Simulation summary

SrAl<sub>2</sub>Si<sub>2</sub> [Pnma]
functional: DFT (r2SCAN)
remark: metallic, and in good metals electrons carry most of the heat
bulk over shear modulus: 1.92
longitudinal sound speed: 6.10 km/s
transverse sound speed: 3.38 km/s
mean sound speed: 3.77 km/s
Debye temperature: 399 K
minimum lattice thermal conductivity: 0.91 W/(m K)

ZrTi<sub>2</sub>Ir<sub>3</sub> [P4/mmm]
functional: DFT (r2SCAN)
remark: metallic, and in good metals electrons carry most of the heat
bulk over shear modulus: 2.62
longitudinal sound speed: 5.04 km/s
transverse sound speed: 2.53 km/s
mean sound speed: 2.84 km/s
Debye temperature: 338 K
minimum lattice thermal conductivity: 0.90 W/(m K)

Ba<sub>2</sub>SrIn<sub>2</sub>O<sub>6</sub> [I4/mmm]
functional: DFT (r2SCAN)
bulk over shear modulus: 2.23
longitudinal sound speed: 5.16 km/s
transverse sound speed: 2.74 km/s
mean sound speed: 3.06 km/s
Debye temperature: 357 K
minimum lattice thermal conductivity: 0.91 W/(m K)

Y<sub>2</sub>Pt<sub>4</sub>In<sub>3</sub>Ge [P-4m2]
functional: DFT (r2SCAN)
remark: metallic, and in good metals electrons carry most of the heat
bulk over shear modulus: 3.74
longitudinal sound speed: 3.83 km/s
transverse sound speed: 1.70 km/s
mean sound speed: 1.92 km/s
Debye temperature: 208 K
minimum lattice thermal conductivity: 0.53 W/(m K)

Sr<sub>2</sub>Zn<sub>4</sub>AlSi<sub>3</sub> [P-4m2]
functional: DFT (r2SCAN)
remark: metallic, and in good metals electrons carry most of the heat
bulk over shear modulus: 1.58
longitudinal sound speed: 5.20 km/s
transverse sound speed: 3.05 km/s
mean sound speed: 3.38 km/s
Debye temperature: 375 K
minimum lattice thermal conductivity: 0.88 W/(m K)

Y<sub>2</sub>In<sub>3</sub>Sn<sub>3</sub> [Pmmm]
functional: DFT (r2SCAN)
remark: metallic, and in good metals electrons carry most of the heat
bulk over shear modulus: 3.23
longitudinal sound speed: 3.49 km/s
transverse sound speed: 1.63 km/s
mean sound speed: 1.84 km/s
Debye temperature: 186 K
minimum lattice thermal conductivity: 0.44 W/(m K)

BiCuO<sub>3</sub> [P2<sub>1</sub>/c]
functional: DFT (r2SCAN)
bulk over shear modulus: 1.44
longitudinal sound speed: 3.40 km/s
transverse sound speed: 2.04 km/s
mean sound speed: 2.26 km/s
Debye temperature: 282 K
minimum lattice thermal conductivity: 0.73 W/(m K)

Sc<sub>12</sub>Co<sub>6</sub>In [Im-3]
functional: DFT (r2SCAN)
remark: metallic, and in good metals electrons carry most of the heat
bulk over shear modulus: 1.80
longitudinal sound speed: 5.32 km/s
transverse sound speed: 3.00 km/s
mean sound speed: 3.34 km/s
Debye temperature: 372 K
minimum lattice thermal conductivity: 0.88 W/(m K)

CuGa<sub>3</sub>As<sub>2</sub>Te<sub>2</sub> [P-4m2]
functional: r2SCAN+rVV10
bulk over shear modulus: 1.84
longitudinal sound speed: 4.45 km/s
transverse sound speed: 2.50 km/s
mean sound speed: 2.78 km/s
Debye temperature: 285 K
minimum lattice thermal conductivity: 0.62 W/(m K)

Y4CNSe2 [P2/m]
functional: DFT (r2SCAN)
remark: metallic, and in good metals electrons carry most of the heat
bulk over shear modulus: 1.48
longitudinal sound speed: 6.02 km/s
transverse sound speed: 3.59 km/s
mean sound speed: 3.98 km/s
Debye temperature: 440 K
minimum lattice thermal conductivity: 1.0 W/(m K)

Ba<sub>3</sub>LaS<sub>4</sub> [P2/c]
functional: r2SCAN+rVV10
remark: metallic, and in good metals electrons carry most of the heat
bulk over shear modulus: 1.81
longitudinal sound speed: 4.54 km/s
transverse sound speed: 2.56 km/s
mean sound speed: 2.85 km/s
Debye temperature: 272 K
minimum lattice thermal conductivity: 0.55 W/(m K)

Ba<sub>3</sub>Al<sub>2</sub>SnSi [Imm2]
functional: DFT (r2SCAN)
remark: metallic, and in good metals electrons carry most of the heat
bulk over shear modulus: 1.56
longitudinal sound speed: 3.90 km/s
transverse sound speed: 2.29 km/s
mean sound speed: 2.54 km/s
Debye temperature: 234 K
minimum lattice thermal conductivity: 0.45 W/(m K)